DFT results

Calculations on Ba-doped m-Hf0.5Zr0.5O2 (P21/c), 3.12 cat% Ba, with 1.56% compensating O vacancies (on a (001) polar-phase template at -3% epitaxial strain, in its own energetically favored orientation, one Zr16Hf15BaO63 quasirandom configuration) with LDA (remark: not checked against measurements) yield a largest of the three pseudocubic cell lengths of 5.356 Å.